Calculated properties

When undoped ZnTe (cubic, F-43m) is measured, the band gap is 2.26 eV (300 K). r2SCAN predicts that Ni substituting for Zn in ZnTe (P6_422) (1 in 12) (remark: doubtful: the moment doesn't fit the electron count, so bands are partly filled on this k-mesh) has a calculated largest energy gap near the Fermi level of 0.354 eV and a calculated occupied-unoccupied gap of 0.000 eV.
HSE06+D3(BJ) gives Hf2TaS3Te3 (Cm) a DOS near EF (about ±0.2 eV) of 0.312 states/eV per atom.
PBEsol predicts that In3Al2N3P2 (Cm) has a GH of 50.02 GPa, an E_Hill of 130.4 GPa, a Poisson's ratio νH in the Hill approximation of 0.304, an estimated Vickers hardness (empirical correlation) of 7.553 GPa, a polycrystalline longitudinal elastic wave velocity vl of 5.941 km s⁻¹ and an isotropic aggregate VS of 3.153 km s⁻¹.
rev-vdW-DF2 predicts that SrCa3Pt (Pm-3m) has a bulk modulus K of 28 GPa.
r2SCAN+D3(BJ) gives a neutral Se vacancy (next to 3 Al) in AlAsSe3 (C2/m) (30-atom cell, from the pure elements) a formation energy E_f of 2.08 eV.
r2SCAN+SOC gives a neutral Br vacancy in Mo3S3Br (R-3) (28-atom cell, from the pure elements) (remark: doubtful: it includes the strain energy of another functional's geometry) a formation energy E_f of 3.20 eV.
LDA predicts that the (001) surface of CrB-type SrGe (6.2 Å film) (remark: doubtful: it includes the strain energy of another functional's geometry) has a surface energy γ of 0.84 J/m2.
PET-OMat-S (machine-learned potential) gives a neutral Mn vacancy defect in MnAl5 (P-62m) (36-atom cell, Mn-rich) a formation energy E_f of 2.27 eV.
PBEsol predicts that the (101) surface of V2Pt3Zn (P4/mmm) (10.6 Å film) has a net magnetic moment μ of 0.12 μ_B/atom.
PBEsol predicts that Nb7Mo5 (Cmmm) has a DOS near EF (about ±0.4 eV) of 0.815 states/eV per atom.
PBEsol gives VWO5 (P1) a cell volume per atom of 12.6 Å3/atom.
MS-B86bl predicts that a neutral Ti antisite on the Si site in TiPtSi (Pnma) (24-atom cell, from the pure elements) (remark: doubtful: it includes the strain energy of another functional's geometry) has a formation energy E_f of 2.52 eV.